Computed values

| crystal | symmetry | functional | result |
|---|---|---|---|
| Ga$_4$As$_3$N | Pm-3m, no. 221 | r²SCAN | average volume per atom 17 Å³ per atom |
| PbMgSe$_2$ | Pmmn, no. 59 | rev-vdW-DF2 | ΔH$_f$ -0.8 eV per atom |
| In6GaN2Sb5 | R3m | r²SCAN | ρ 5.767 g/cc; avg. NN distance r$_{NN}$ 2.525 Å; a-axis length 4.334 Å; c-axis lattice parameter 74.09 Å; average nearest-neighbor distance at the 4-coordinate N site 2.402 Å |
| GaAl$_5$P$_4$As$_2$ | Cm, no. 8 | GGA-PBEsol | ΔH$_f$ -0.5 eV per atom |